DFT results

tetragonal (P42/nmc) ZrO2 with La on 6.25% of the cation sites and compensating vacancies on 1.56% of the O sites (clamped to the polar phase's (111) plane at -1% biaxial strain, in its own lowest orientation, one quasi-random Zr30La2O63 cell) was studied in HSE06 on r²SCAN+rVV10 geometries (remark: not checked against measurements), where its highest occupied energy level vs. that of the ferroelectric Pca2_1 film, aligned on the anions equals -0.03 eV and its conduction band minimum relative to that of the polar Pca21 film (aligned at the anions) equals 0.55 eV.

Y+Ta co-substituted Hf0.5Zr0.5O2 with the tetragonal P42/nmc structure (cation-site fractions: 6.25% Y, 6.25% Ta) (film constrained in plane to the (001) net of the polar phase, biaxially strained by -2%, own lowest-energy orientation, alloy modeled by one Hf14Zr14Y2Ta2O64 SQS) was studied in HSE06 on r²SCAN+rVV10 geometries (remark: not checked against measurements), where its highest occupied energy level vs. that of the ferroelectric Pca2_1 film, aligned on the anions equals -0.09 eV and its conduction band minimum relative to that of the polar Pca21 film (aligned at the anions) equals 0.01 eV.

Within HSE06 on r²SCAN+rVV10 geometries, ZrO2 (T phase, P42/nmc symmetry) (in-plane lattice fixed to the polar phase's (101) plane at -2% biaxial strain, most stable orientation of this phase) (remark: not checked against measurements) is found to have a highest occupied energy level vs. that of the ferroelectric Pca2_1 film, aligned on the anions of -0.11 eV and a conduction band minimum relative to that of the polar Pca21 film (aligned at the anions) of 0.11 eV.

Within HSE06 on r²SCAN+rVV10 geometries, polar Pca2₁ ZrO2 containing Al on 12.5% of cation sites together with compensating O-site vacancies on 3.12% of O sites (film constrained in plane to the (111) net of the polar phase, biaxially strained by +2%, own lowest-energy orientation, alloy modeled by one Zr28Al4O62 SQS) (remark: not checked against measurements; the polar phase is strongly distorted; the best-oriented polar phase is strongly distorted) is found to have a highest occupied energy level vs. that of the ferroelectric Pca2_1 film, aligned on the anions of 0.04 eV and a conduction band minimum relative to that of the polar Pca21 film (aligned at the anions) of -0.03 eV.

HfO2 + 6.25 at.% Ti (cation basis), orthorhombic Pbca, antipolar (film constrained in plane to the (001) net of the polar phase, biaxially strained by +2%, own lowest-energy orientation, alloy modeled by one Hf30Ti2O64 SQS) was studied in HSE06 on r²SCAN+rVV10 geometries (remark: not checked against measurements), where its highest occupied energy level vs. that of the ferroelectric Pca2_1 film, aligned on the anions equals -0.08 eV and its conduction band minimum relative to that of the polar Pca21 film (aligned at the anions) equals -0.17 eV.

Within HSE06 on r²SCAN+rVV10 geometries, barium-doped HfO2, monoclinic P21/c polymorph, 6.25% cation-site substitution, 3.12% of O sites vacant as compensation (film constrained in plane to the (001) net of the polar phase, biaxially strained by -2%, own lowest-energy orientation, alloy modeled by one Hf30Ba2O62 SQS) (remark: not checked against measurements; the monoclinic phase is strongly distorted) is found to have a highest occupied energy level vs. that of the ferroelectric Pca2_1 film, aligned on the anions of -0.17 eV and a conduction band minimum relative to that of the polar Pca21 film (aligned at the anions) of -0.23 eV.

erbium-doped HfO2, monoclinic P21/c polymorph, 6.25% cation-site substitution, 1.56% of O sites vacant as compensation (film constrained in plane to the (001) net of the polar phase, biaxially strained by 0%, own lowest-energy orientation, alloy modeled by one Hf30Er2O63 SQS) was studied in HSE06 on r²SCAN+rVV10 geometries (remark: not checked against measurements; 4f levels left out), where its highest occupied energy level vs. that of the ferroelectric Pca2_1 film, aligned on the anions equals -0.06 eV and its conduction band minimum relative to that of the polar Pca21 film (aligned at the anions) equals 0.38 eV.

scandium-doped HfO2, monoclinic P21/c polymorph, 6.25% cation-site substitution, 1.56% of O sites vacant as compensation (film constrained in plane to the (111) net of the polar phase, biaxially strained by +1%, own lowest-energy orientation, alloy modeled by one Hf30Sc2O63 SQS) was studied in HSE06 on r²SCAN+rVV10 geometries (remark: not checked against measurements), where its highest occupied energy level vs. that of the ferroelectric Pca2_1 film, aligned on the anions equals -0.21 eV and its conduction band minimum relative to that of the polar Pca21 film (aligned at the anions) equals -0.13 eV.

Within HSE06 on r²SCAN+rVV10 geometries, Hf0.5Zr0.5O2 + 6.25 at.% Sr (cation basis), orthorhombic Pbca, antipolar, with 3.12% of O sites empty to balance the dopant charge (film constrained in plane to the (111) net of the polar phase, biaxially strained by +2%, own lowest-energy orientation, alloy modeled by one Hf15Zr15Sr2O62 SQS) (remark: not checked against measurements) is found to have a highest occupied energy level vs. that of the ferroelectric Pca2_1 film, aligned on the anions of -0.09 eV and a conduction band minimum relative to that of the polar Pca21 film (aligned at the anions) of 0.25 eV.